NbV2Fe3 (P4/mmm) / r²SCAN / bulk modulus K 131 GPa
Ga2NiLa6 (P-62m) / r²SCAN / bulk modulus K 41 GPa
MnEu2Si2O7 (P-421m) / r2SCAN+U / bulk modulus K 91 GPa
ScMgB (P-3m1) / r²SCAN / bulk modulus K 77 GPa
scheelite-type Mo2LaNaO8 (I-4) / r²SCAN / bulk modulus K 71 GPa
La2RhPd3In2 (P3m1) / r²SCAN / bulk modulus K 88 GPa
AuRh3La2 (R-3m) / r²SCAN / bulk modulus K 137 GPa
Ni2Pt6Ga (C2/m) / r²SCAN / bulk modulus K 226 GPa
Ca2YPd3 (Cmmm) / r²SCAN / bulk modulus K 66 GPa
RuMo8 (I4/mmm) / r²SCAN / bulk modulus K 277 GPa
SnAg2La (Fm-3m) / r²SCAN / bulk modulus K 73 GPa
Cu2Ba3O4F2 (I4/mmm) / r²SCAN / bulk modulus K 94 GPa
AgYSe2 (P-3m1) / r²SCAN / bulk modulus K 61 GPa
Cu2PdSc2 (I4/mmm) / r²SCAN / bulk modulus K 116 GPa
SnPtO4 (I41md) / r²SCAN / bulk modulus K 228 GPa
Ca5Cu2In (I4/mcm) / r²SCAN / bulk modulus K 33 GPa
Sc2IrIn8 (P4/mmm) / r²SCAN / bulk modulus K 77 GPa
Mg5P8 (C2/m) / r²SCAN / bulk modulus K 67 GPa
BiSbO3 (Pnnm) / r2SCAN+rVV10 / bulk modulus K 36 GPa
Pt2KTe3 (R-3m) / r2SCAN+rVV10 / bulk modulus K 31 GPa
InMgBa2 (Cmcm) / r²SCAN / bulk modulus K 22 GPa
high-temperature hexagonal Al2BaO4 / r²SCAN / bulk modulus K 94 GPa
NiSbSe (P213) / r²SCAN / bulk modulus K 95 GPa
Mo3V3Ta2 (Immm) / r²SCAN / bulk modulus K 219 GPa
Zr6NiZn2 (P-62m) / r²SCAN / bulk modulus K 104 GPa
Rh2Mg3Ca2 (C2/m) / r²SCAN / bulk modulus K 55 GPa
ZrCuZn (P-62m) / r²SCAN / bulk modulus K 130 GPa
C22H32NiO4P2S4 (P-1) / r2SCAN+rVV10 / bulk modulus K 10 GPa
Ta3BaSe6 (P63/mcm) / r2SCAN+rVV10 / bulk modulus K 59 GPa
AlGa2La (Amm2) / r²SCAN / bulk modulus K 68 GPa
ZrMg5 (C2/m) / r²SCAN / bulk modulus K 47 GPa
HfNb6Mo2 (C2/m) / r²SCAN / bulk modulus K 179 GPa